DFT results

We ran r²SCAN, with faces that PET-OMat relaxed and DFT didn't on double perovskite Ba₂CaTeO₆ and found that its E_form (5 nm NP, MLFF-only slab relaxation) is -2.515 eV per atom. When K3Zn2F7 (I4/mmm) is calculated with r²SCAN, with faces that PET-OMat relaxed and DFT didn't, the E_form (5 nm NP, MLFF-only slab relaxation) is -2.823 eV per atom.